When CrRu2Rh6 (C2/m, no. 12) ((001) biaxial strain, ε = +2.4%) is calculated with GGA-PBEsol, the density of states within about 0.2 eV of the Fermi level is 1.159 states/eV per atom, the energy relative to the unstrained cell is 26.86 meV/atom and the mean in-plane stress, positive in tension is 12.66 GPa.